Compound, Case, Functional, Mean length of its Mo-Mo bonds to the surface (before the kick) [Å], Molybdenum–oxygen bond length to the surface before the kick [Å], QTAIM charge of the kicked Mo atom prior to the kick [e], "avg. Bader charge (bonded Mo neighbors, pre-kick) [e]", "avg. Bader charge (bonded O neighbors, pre-kick) [e]"
"Mo(110), with half a layer of O in threefold hollows (2×1)", "recoil ejection of Mo from the surface, kick along the outward normal to the Mo atom, which has 10 Mo-Mo and 1 Mo-O bonds to the surface and lies 1.20 Å below the highest atom, 1.12 nm² cell at 0 K", r²SCAN, 2.88, 2.03, 0.34, 0.31, -0.99